Computed values

According to r2SCAN+U, AlCr3O6 (space group C2, #5) has a volume of 9 Å³/atom.